First-principles data

As dangling bond (backed by one As, one Ga and one In) with added NH₂ near the interface of Al₂O₃ on As-terminated In₀.₅Ga₀.₅As(001), In₀.₅Ga₀.₅As side of interface 2 with Al₂O₃ (lower In₀.₅Ga₀.₅As(001) face, As-terminated), distance 1.3 Å by TASK (remark: one site in one model; shallow levels aren't counted; a lower structure may be missing; the passivant also bonds to other atoms; the defect moves or rebonds away from this site; its depth differs with its charge) => stable charge state at the VBM of In₀.₅Ga₀.₅As 0.00 e, most stable defect charge when the Fermi energy is at the bottom of the In₀.₅Ga₀.₅As conduction band -2 e